Calculated properties

DFT-PBEsol gives randomly placed Zn atoms on Al sites in Al in Fm-3m (5.8 per 100 lattice sites) a minimum Zn–Zn nearest-neighbor distance of 2.80 angstrom, a closest Zn···Al contact of 2.78 angstrom and a minimum Al–Al nearest-neighbor distance of 2.80 angstrom.